Computed values

## KPuVO5 (space group C2/c)
r2SCAN results
cell volume per atom: 16.4 Å3/atom

## Y2CSb (space group P63/mmc)
r2SCAN results
mean imaginary dielectric constant ε₂ due to interband transitions at wavelengths of 800 to 2500 nm: 14

## Na2ZrOsO6 (space group Fm-3m)
r2SCAN results
density of states at the Fermi energy: 0.30 per eV per atom

## Sr8Fe3N8 (space group C2/m)
r2SCAN results
shear modulus μ: 36.4 GPa
Young's modulus: 92.4 GPa
Poisson's ratio σ: 0.27
mass density: 4.56 g cm⁻³
inverse volume compressibility: 65.0 GPa
universal anisotropy factor AU: 0.18

## MgAuZn (space group P63/mmc)
r2SCAN results
width of the hyperbolic region: 0.00 eV
mean imaginary dielectric constant ε₂ due to interband transitions at wavelengths of 800 to 2500 nm: 43

## BaSrMgAsP (space group Cmc21)
r2SCAN+rVV10 shifted to the HSE06 gap results
calculated absorption onset energy minus bandgap: 0.39 eV
lowest photon energy with direct absorption coefficient α_dir ≥ 10 μm⁻¹: 2.54 eV
589 nm absorption coefficient due to k-conserving transitions: 1.6 per μm
ideal solar cell efficiency for a 0.5 μm thick absorber with direct absorption only: 18.6 %

## Ti2MnNi2Al5 (space group P4/mbm)
r2SCAN results
cell volume per atom: 14.3 Å3/atom

## Ba2Au7Ge (space group P-4m2)
r2SCAN results
average net Bader charge per Ba atom: 1.42 e
average net Bader charge per Au atom: -0.43 e
average net Bader charge per Ge atom: 0.14 e

## Ni2Pt2Cu (space group Immm)
r2SCAN results
imaginary part of the interband dielectric function at 3 eV: 12
imaginary part of the interband dielectric function at 5 eV: 4.9

## K2CeTbTe4 (space group P2/m)
r2SCAN+rVV10 results
cell volume per atom: 36.4 Å3/atom

## Ni3Cu (space group P63/mmc)
r2SCAN results
partial DOS of Ni 3d states at EF per eV and Ni atom: 0.82
partial DOS of Cu 3d states at EF per eV and Cu atom: 0.20

## K2CaRhO4 (space group P2/m)
r2SCAN results
ΔEf: -1.74 eV atom⁻¹

## La6Te3SeS2 (space group C2/m)
r2SCAN+rVV10 results
reflectivity at 450 nm: 19 %
reflectivity at 550 nm: 16 %
reflectivity at 633 nm: 31 %
reflectivity at 650 nm: 38 %

## C16H32CoN2O16P4 (space group P-1)
r2SCAN+rVV10 results
opposite-spin valence band edge below the VBM: 0.99 eV
conduction band edge splitting ΔEc between spin channels: 1.32 eV

## PtInF6 (space group P-1)
r2SCAN results
incompressibility: 33 GPa

## Y3ZnSn2 (space group Pnma)
r2SCAN results
dNN(Zn–Sn): 2.70 Å
dNN(Y–Zn): 2.91 Å
dNN(Y–Sn): 3.09 Å

## Ta2Nb2Tc (space group I4/mmm)
r2SCAN results
ρ × λ (worst axis): 12.0 ×10⁻¹⁶ Ω m²

## MgZnRhO4 (space group Imma)
HSE06 results
largest sphere-integrated Rh moment magnitude: 0.58 μ_B

## Ti5CrRh4 (space group P4/mmm)
r2SCAN results
mass density: 8.02 g cm⁻³

## Rb2PbTeS (space group P21/m)
r2SCAN+rVV10 shifted to the HSE06 gap results
calculated absorption onset energy minus bandgap: 0.28 eV
lowest photon energy with direct absorption coefficient α_dir ≥ 10 μm⁻¹: 2.39 eV
589 nm absorption coefficient due to k-conserving transitions: 3.2 per μm
ideal solar cell efficiency for a 0.5 μm thick absorber with direct absorption only: 19.2 %

## Rh5CuGa4 (space group P4/mmm)
r2SCAN results
average net Bader charge per Rh atom: -0.59 e
average net Bader charge per Cu atom: 0.20 e
average net Bader charge per Ga atom: 0.69 e

## TiPt4Zn3 (space group Pmma)
r2SCAN results
ΔEf: -0.76 eV atom⁻¹

## double perovskite Cs2CuSbCl6
HSE06 results
calculated E_gap: 1.66 eV
measured: Cs2CuSbCl6 (double perovskite, Fm-3m): optical gap = 1.5 eV (film, 298 K, direct, UV-Vis Tauc plot)

## RbK2CeI6 (space group R3)
r2SCAN+U shifted to the HSE06 gap results
static index of refraction (electronic only): 1.66
ion-clamped dielectric constant: 2.74
refractive index at 589 nm: 1.68
double refraction at long wavelengths: 0.000
double refraction for 589 nm light: 0.000
νd: 36